DFT results

When Ba<sub>2</sub>RuOF<sub>6</sub> (Cc) is calculated with r²SCAN, the elastic modulus c<sub>11</sub> is 107 GPa, the elastic modulus c<sub>12</sub> is 40.1 GPa, the elastic modulus c<sub>13</sub> is 57.2 GPa, the elastic modulus c<sub>22</sub> is 86.2 GPa, the elastic modulus c<sub>23</sub> is 42.1 GPa and the elastic modulus c<sub>33</sub> is 148 GPa. When Na<sub>2</sub>LiAuSe<sub>2</sub> (Ibam) is calculated with r²SCAN with spin–orbit coupling, the valence-band spin splitting is 0.00 meV, the spin-splitting coefficient α<sub>VB</sub> is 0.00 eV Å, the spin-orbit-induced spin splitting in the conduction band is 0.00 meV and the linear spin-splitting coefficient of the conduction band is 0.00 eV Å. When Sr3Sn4 (Cmcm) is calculated with r²SCAN, the total DOS at the Fermi energy calculated with SOC is 0.43 per eV per atom. When Ba<sub>2</sub>Cu<sub>3</sub>O<sub>2</sub>Se<sub>2</sub> (I4/mmm) is calculated with HSE06, the theoretical energy gap is 0.05 eV. When BSF (P2<sub>1</sub>/m) is calculated with r²SCAN+rVV10, the slope of E<sub>g</sub> versus pressure is -17.7 meV/GPa, the theoretical derivative of the band gap with respect to ln V is 0.26 eV, the theoretical logarithmic volume derivative of the minimum direct bandgap is -0.04 eV and the incompressibility K is 14.6 GPa. When PdGeO<sub>4</sub> (C2/m) is calculated with r²SCAN+rVV10, the incompressibility is 88 GPa. When Ti3TaO8 (P1) is calculated with r²SCAN+U shifted to the HSE06 gap, the theoretical absorption edge offset above E<sub>g</sub> is 0.01 eV, the optical absorption edge at 10 μm⁻¹ (direct transitions only) is 1.65 eV, the direct optical absorption coefficient α at λ = 589 nm is 5.2 per μm and the ideal solar cell efficiency η (thickness L = 0.5 μm, direct absorption) is 29.9 %. We ran r²SCAN+U on CrSnO<sub>4</sub> (C2/m) and found that its conduction-band effective mass is 1.50 m₀. We ran r²SCAN on YPd<sub>4</sub>Ga<sub>8</sub> (I4/mmm) and found that its interband imaginary permittivity ε″ at 3 eV is 13 and its interband imaginary permittivity ε″ at 5 eV is 8.6. We ran r²SCAN+rVV10 on C<sub>16</sub>H<sub>16</sub>I<sub>2</sub>O<sub>14</sub>Zn<sub>2</sub> (C2) and found that its formation energy is -0.68 eV per atom. We ran r²SCAN+U on Ba<sub>2</sub>MnCmO<sub>6</sub> (Fm-3m) and found that its Mn–O nearest-neighbor distance is 1.94 Å, its shortest Cm–O bond length is 2.20 Å and its Ba–O nearest-neighbor distance is 2.93 Å. We ran r²SCAN on Ca<sub>2</sub>Ni<sub>3</sub>RuSi<sub>4</sub> (P-4m2) and found that its interband imaginary permittivity ε″ at 0.5 eV is 54, its interband imaginary permittivity ε″ at 0.75 eV is 37, its interband imaginary permittivity ε″ at 1 eV is 30, its interband imaginary permittivity ε″ at 1.25 eV is 32, its interband imaginary permittivity ε″ at 1.5 eV is 28 and its interband imaginary permittivity ε″ at 2 eV is 17. We ran r²SCAN+rVV10 on Ca<sub>4</sub>Pd<sub>3</sub>Sb<sub>8</sub> (P-4m2) and found that its interband imaginary permittivity ε″ at 0.5 eV is 90, its interband imaginary permittivity ε″ at 0.75 eV is 58, its interband imaginary permittivity ε″ at 1 eV is 33, its interband imaginary permittivity ε″ at 1.25 eV is 20, its interband imaginary permittivity ε″ at 1.5 eV is 15 and its interband imaginary permittivity ε″ at 2 eV is 8.0. When Rb<sub>3</sub>Pb<sub>2</sub>Br<sub>2</sub>Cl<sub>5</sub> (I4/mmm) is calculated with r²SCAN+rVV10, the E<sub>hull</sub> is 65 meV atom⁻¹, the cohesive energy is 3.25 eV per atom, the mass density is 3.82 g/cm3 and the ΔE<sub>f</sub> with SOC is -1.684 eV per atom. We ran r²SCAN on Hf<sub>5</sub>In<sub>2</sub> (C2/m) and found that its hafnium 5d occupation number per atom is 3.0, its band center ε_5d − E<sub>F</sub> of occupied Hf states is -1.66 eV, its indium 5s occupation number per atom is 1.1, its band center ε_5s − E<sub>F</sub> of occupied In states is -6.22 eV, its indium 5p occupation number per atom is 2.4 and its band center ε_5p − E<sub>F</sub> of occupied In states is -2.84 eV. When TlBa<sub>2</sub>YO<sub>5</sub> (Cmc2<sub>1</sub>) is calculated with r²SCAN shifted to the HSE06 gap, the refractive index along the a axis at 589 nm is 2.16, the refractive index at 589 nm for light polarized along b is 2.21 and the n (E ∥ c, λ = 589 nm) is 2.15.